First-principles data

formula & space group & method & crystallographic density D$_{x}$ [g/cm3] & signed distance to the hull of all other phases (positive above) [meV per atom] & cohesive energy per atom [eV atom⁻¹] \\
\hline
Ag$_{7}$Y$_{2}$O$_{2}$Br$_{7}$Cl$_{2}$ & P4/nmm, #129 & r²SCAN & 5.99 & 22 & 3.63 \\